At the r²SCAN+rVV10 level, a top Hf atom (originally bonded to 6 F; already out on the surface, 6.3 Å from its lattice site) carrying 3 CF3COO (the surface has 3 F fewer) on m-HfO2(-111) fluorinated to 18.3 F per nm² (rebuilt surface, 1.31 nm² simulation cell) (remark: includes a rearrangement of the surface; the surface has many rebuilt forms, and lower ones may exist; the surface is metastable, as it has a lower form) shows a q_Bader(Hf) of 2.88 e, a total Bader charge of the ligands of -2.13 e, an outward displacement of the Hf atom of -0.39 angstrom, a shortest Hf-surface bond distance, d_min of 2.17 angstrom and a number of bonds anchoring the hafnium atom to the surface that remain of 2. At the r²SCAN+rVV10 level, the added Hf atom (originally bonded to 6 F) carrying 4 I (the surface has 4 F fewer) on HfF4(100) with an extra HfF4 formula unit (1.52 nm² slab cell) shows a q_Bader(Hf) of 2.23 e, a total Bader charge of the ligands of -1.96 e, an outward displacement of the Hf atom of 1.23 angstrom, a shortest Hf-surface bond distance, d_min of 2.16 angstrom and a number of bonds anchoring the hafnium atom to the surface that remain of 2.